GGA-PBEsol predicts that Bi₃Pt₂Sb (R3̄, No. 148) (remark: without LO-TO splitting) has a highest phonon wavenumber at q = 0 (without LO–TO splitting) of 157 cm^-1.
EAM (force field) gives AgCo₃ (Pmmn, No. 59) (remark: without LO-TO splitting) a highest phonon wavenumber at q = 0 (without LO–TO splitting) of 275 cm^-1.
PET-MAD-S 1.6 (machine-learned potential) predicts that HfTi₂CN₂ (I4/mmm, No. 139) (remark: without LO-TO splitting) has a highest phonon wavenumber at q = 0 (without LO–TO splitting) of 617 cm^-1.
PET-OMat-S+D3(BJ) (machine-learned potential) predicts that Pt₂HfSSe₅ (Cm, No. 8) (remark: without LO-TO splitting) has a highest phonon wavenumber at q = 0 (without LO–TO splitting) of 314 cm^-1.
GGA-PBEsol predicts that Ru2HgSi (P4/mmm) (remark: without LO-TO splitting) has a highest phonon wavenumber at q = 0 (without LO–TO splitting) of 338 cm^-1.
GGA-PBEsol gives InAlCO (P3m1, No. 156) (remark: without LO-TO splitting) a highest phonon wavenumber at q = 0 (without LO–TO splitting) of 690 cm^-1.
DFT-LDA gives CdSn3O4 (Amm2) (remark: without LO-TO splitting) a highest phonon wavenumber at q = 0 (without LO–TO splitting) of 530 cm^-1.
PET-MAD-S 1.6 (machine-learned potential) gives PdPtGeSi (Pmc2₁, No. 26) (remark: without LO-TO splitting) a highest phonon wavenumber at q = 0 (without LO–TO splitting) of 341 cm^-1.
GGA-PBEsol gives In₂Sc₂YN₅ (C2/m, No. 12) (remark: without LO-TO splitting) a highest phonon wavenumber at q = 0 (without LO–TO splitting) of 576 cm^-1.
GGA-PBE gives WTiO4 (P2/c) (remark: without LO-TO splitting) a highest phonon wavenumber at q = 0 (without LO–TO splitting) of 723 cm^-1.
PBE+D3(BJ) gives MoWS₂Se₂ (Pm, No. 6) (remark: without LO-TO splitting) a highest phonon wavenumber at q = 0 (without LO–TO splitting) of 429 cm^-1.
SevenNet-l3i5 (machine-learned potential) predicts that Al₂Ga₃P₃As₂ (Imm2, No. 44) (remark: without LO-TO splitting) has a highest phonon wavenumber at q = 0 (without LO–TO splitting) of 407 cm^-1.
GGA-PBEsol predicts that HgCd₂MgSe₄ (Cm, No. 8) (remark: without LO-TO splitting) has a highest phonon wavenumber at q = 0 (without LO–TO splitting) of 280 cm^-1.
MEAM (force field) gives NiCoFe₂ (I4̄m2, No. 119) (remark: without LO-TO splitting) a highest phonon wavenumber at q = 0 (without LO–TO splitting) of 289 cm^-1.
SevenNet-0 (machine-learned potential) predicts that Mn2SbBi (P-6m2) (remark: without LO-TO splitting) has a highest phonon wavenumber at q = 0 (without LO–TO splitting) of 213 cm^-1.
PET-OMat-S (machine-learned potential) gives ZrTi5N6 (C2/m) (remark: without LO-TO splitting) a highest phonon wavenumber at q = 0 (without LO–TO splitting) of 604 cm^-1.
GGA-PBEsol predicts that SnNiAg₂ (P4/nmm, No. 129) (remark: without LO-TO splitting) has a highest phonon wavenumber at q = 0 (without LO–TO splitting) of 202 cm^-1.
PET-OMat-S (machine-learned potential) predicts that CuCoSi₄ (R3̄m, No. 166) (remark: without LO-TO splitting) has a highest phonon wavenumber at q = 0 (without LO–TO splitting) of 388 cm^-1.
MACE-MPA-0 (machine-learned potential) gives Mo6C5 (C2/m) (remark: without LO-TO splitting) a highest phonon wavenumber at q = 0 (without LO–TO splitting) of 708 cm^-1.
MACE-MPA-0 (machine-learned potential) gives AlScY₂O₆ (R3̄, No. 148) (remark: without LO-TO splitting) a highest phonon wavenumber at q = 0 (without LO–TO splitting) of 679 cm^-1.
MACE-MPA-0 (machine-learned potential) gives Sc2AlN3 (C2/m) (remark: without LO-TO splitting) a highest phonon wavenumber at q = 0 (without LO–TO splitting) of 672 cm^-1.
PET-OMat-S (machine-learned potential) predicts that Si₃GeSn₂ (Imm2, No. 44) (remark: without LO-TO splitting) has a highest phonon wavenumber at q = 0 (without LO–TO splitting) of 425 cm^-1.
SevenNet-l3i5 (machine-learned potential) predicts that LaNiAlSb (Pmn21) (remark: without LO-TO splitting) has a highest phonon wavenumber at q = 0 (without LO–TO splitting) of 332 cm^-1.
MACE-MPA-0 (machine-learned potential) predicts that ThCo2As2 (P4/nmm) (remark: without LO-TO splitting) has a highest phonon wavenumber at q = 0 (without LO–TO splitting) of 254 cm^-1.
PET-OMAD-S (machine-learned potential) predicts that CuAuTi₂ (P4mm, No. 99) (remark: without LO-TO splitting) has a highest phonon wavenumber at q = 0 (without LO–TO splitting) of 294 cm^-1.
PET-OMAD-S (machine-learned potential) gives AlGa₂PSb₂ (P3m1, No. 156) (remark: without LO-TO splitting) a highest phonon wavenumber at q = 0 (without LO–TO splitting) of 339 cm^-1.
PET-OMAD-S (machine-learned potential) predicts that Co₃LiNa₂O₆ (C2/m, No. 12) (remark: without LO-TO splitting) has a highest phonon wavenumber at q = 0 (without LO–TO splitting) of 599 cm^-1.
PBE+D3(BJ) predicts that In₂SeS (P6₃mc, No. 186) (remark: without LO-TO splitting) has a highest phonon wavenumber at q = 0 (without LO–TO splitting) of 270 cm^-1.
PET-OMat-S (machine-learned potential) predicts that CoAl6 (Immm) (remark: without LO-TO splitting) has a highest phonon wavenumber at q = 0 (without LO–TO splitting) of 400 cm^-1.
SevenNet-0+D3(BJ) (machine-learned potential) predicts that Mg₂ClBr₃ (P2/m, No. 10) (remark: without LO-TO splitting) has a highest phonon wavenumber at q = 0 (without LO–TO splitting) of 294 cm^-1.
PET-MAD-S 1.6+D3(BJ) (machine-learned potential) gives AlGa2As3 (Cmc21) (remark: without LO-TO splitting) a highest phonon wavenumber at q = 0 (without LO–TO splitting) of 357 cm^-1.
GGA-PBEsol predicts that FeCoPtNi (Pmm2) (remark: without LO-TO splitting) has a highest phonon wavenumber at q = 0 (without LO–TO splitting) of 251 cm^-1.